[r2SCAN+rVV10] tetragonal VFe6Ga (space group #123), Cd_Ga defect, substitution level 1/4 (remark: doubtful): substitution energy E_sub = 1.7 eV
[SCAN+rVV10] trigonal Hf3Zr3RhSb2 (space group #157), Sc_Hf defect, substitution level 1/9 (remark: doubtful: it includes the strain energy of another functional's geometry): substitution energy E_sub = 0.0 eV
[optB88-vdW] hexagonal SrRh6GeAs3 (space group #187), P_As defect, substitution level 1/9 (remark: doubtful: it includes the strain energy of another functional's geometry): substitution energy E_sub = -0.4 eV
[r2SCAN+rVV10+SOC] Cr3Si-type Nb3Si, Ru_Nb defect, substitution level 1/24: substitution energy E_sub = -0.8 eV
[DFT-r2SCAN] braggite (PdPt3S4), P_S defect, substitution level 1/16: substitution energy E_sub = 0.6 eV
[SevenNet-l3i5 (machine-learned potential)] hexagonal Ti4N2PSb (space group #187), Se_P defect, substitution level 1/4 (remark: doubtful: it relaxed to a cell whose proportions differ from the given one's by over 8%): substitution energy E_sub = 0.1 eV
[DFT-PBEsol] tetragonal Sc2GaAl3N6 (space group #99), Y_Sc defect (site 1 of 2), substitution level 1/8: substitution energy E_sub = 1.8 eV
[DFT-r2SCAN] tetragonal NaMgSb (space group #129), Sn_Sb defect, substitution level 1/16: substitution energy E_sub = 1.7 eV